Simulation summary

Compound & System & Functional & Remark & Monolayer thickness (top atom of the uncoated surface to top atom of the molecules, excluding H) [Å] \\
\hline
clean Al(111) single-crystal surface & ordered monolayer of the amine C18H39N (R-NH2 → RNH2*, R = octadecyl), molecules packed at 3.63 per nm², 1 to a cell & rev-vdW-DF2 & this kind of calculation missed its lab check & 17.3 \\
bare GaN(10-10) & ordered monolayer of the carboxylic acid C8H8O2 (R-COOH → RCOO* + H*, R = benzyl, H* on a surface anion), 3.04 molecules per nm², 1 per cell & rev-vdW-DF2 & this kind of calculation missed its lab check & 5.9 \\
clean Nb(110) single-crystal surface & ordered monolayer of the carboxylic acid C11H5F17O2 (R-COOH → RCOO* + ½ H2, R = 1H,1H,2H,2H-perfluorodecyl), molecules packed at 2.61 per nm², 1 to a cell & rev-vdW-DF2 & this kind of calculation missed its lab check; a carboxylate has bent over, and binds through its carbon too & 11.9 \\
unmodified TiN (100) surface & ordered monolayer of the phosphonic acid C6H6F9O3P (R-PO(OH)2 → RPO3H* + ½ H2, R = 1H,1H,2H,2H-perfluorohexyl), molecules packed at 3.2 per nm², 2 to a cell & rev-vdW-DF2 & this kind of calculation missed its lab check & 10.0 \\
bare m-HfO$_{2}$(001) surface & ordered monolayer of the sulfonic acid C10H5F17O3S (R-SO3H → RSO3* + H*, R = 1H,1H,2H,2H-perfluorodecyl, H* on a surface anion), molecules packed at 2.53 per nm², 2 to a cell & rev-vdW-DF2 & this kind of calculation missed its lab check; includes a rearrangement of the surface & 11.1 \\
bare α-Al$_{2}$O$_{3}$(1$\bar{1}$02) slab & ordered monolayer of the carboxylic acid C5H10O2 (R-COOH → RCOO* + H*, R = butyl, H* on a surface anion), molecules packed at 2.74 per nm², 2 to a cell & rev-vdW-DF2 & this kind of calculation missed its lab check & 4.5 \\
unmodified NiAl (110) surface & ordered monolayer of the phosphonic acid C12H27O3P (R-PO(OH)2 → RPO3H* + ½ H2, R = dodecyl), molecules packed at 4.33 per nm², 1 to a cell & rev-vdW-DF2 & this kind of calculation missed its lab check & 15.5 \\
unmodified AlN (10$\bar{1}$0) surface & ordered monolayer of the carboxylic acid C13H26O2 (R-COOH → RCOO* + H*, R = dodecyl, H* on a surface anion), molecules packed at 2.59 per nm², 2 to a cell & rev-vdW-DF2 & this kind of calculation missed its lab check & 9.4 \\
bare MgO(100) & ordered monolayer of the sulfonic acid C12H26O3S (R-SO3H → RSO3* + H*, R = dodecyl, H* on a surface anion), 3.25 molecules per nm², 2 per cell & rev-vdW-DF2 & this kind of calculation missed its lab check & 12.1 \\
bare RuAl(110) & ordered monolayer of the carboxylic acid C5H10O2 (R-COOH → RCOO* + ½ H2, R = butyl), 3.99 molecules per nm², 1 per cell & rev-vdW-DF2 & this kind of calculation missed its lab check; r2SCAN+rVV10's magnetism here may be an artefact & 6.6 \\
clean rutile TiO$_{2}$(110) & ordered monolayer of the amine C12H27N (R-NH2 → RNH2*, R = dodecyl), molecules packed at 3.49 per nm², 2 to a cell & rev-vdW-DF2 & this kind of calculation missed its lab check; sensitive to the slab's thickness & 9.7 \\